First-principles data

Within DFT-PBEsol, BeZn4Se5 (I-4) is found to have a wavenumber of the lowest-lying optical phonon at the Brillouin zone centre (negative if imaginary) of 79.51 cm-1, an average high-frequency dielectric constant of 7.104, a phonon thermal conductivity κph in the plane normal to c at 300 K of 13.50 W m⁻¹ K⁻¹ and a directionally averaged long-wavelength refractive index of 2.665.
LaYO2 (R-3m) was studied in MACE-MPA-0 (machine-learned potential), where its wavenumber of the lowest-lying optical phonon at the Brillouin zone centre (negative if imaginary) equals 89.90 cm-1.
Within vdW-DF3-opt2, Cs3Au2Br (Immm) (3 GPa) is found to have a wavenumber of the lowest-lying optical phonon at the Brillouin zone centre (negative if imaginary) of 12.76 cm-1.
Within HISS, Rh2In3 (P-3m1) (uniaxial [0001] strain of -2.4%, laterally clamped) is found to have a wavenumber of the lowest-lying optical phonon at the Brillouin zone centre (negative if imaginary) of 111.2 cm-1.